First-principles data

[DFT (PBEsol)] MgRbBO₃ in P2₁3, neutral boron self-interstitial (Bᵢ), 24-atom cell: onset of strong absorption (10 per μm) = 4.592 eV, reflectance at 589 nm = 8.388 %, refractive index at 589 nm = 1.815, extinction coefficient at 589 nm = 0.014, refractive index at 193 nm = 1.906, extinction coefficient at 193 nm = 0.295
[DFT (r2SCAN)] TlHg₂CsTe₂Se₂ in C2: onset of strong absorption (10 per μm) = 1.921 eV, refractive index at 193 nm = 1.620, extinction coefficient at 193 nm = 1.526
[hybrid DFT (HSE06)] Sn₂MgO₃ in C2/m: onset of strong absorption (10 per μm) = 3.040 eV, reflectance at 589 nm = 17.15 %, refractive index at 589 nm = 2.414, extinction coefficient at 589 nm = 0.000, refractive index at 193 nm = 1.598, extinction coefficient at 193 nm = 1.282
[AK13] CuC4N6 in P42/mnm: onset of strong absorption (10 per μm) = 5.050 eV, reflectance at 589 nm = 8.569 %, refractive index at 589 nm = 1.828, extinction coefficient at 589 nm = 0.004, refractive index at 193 nm = 1.333, extinction coefficient at 193 nm = 1.923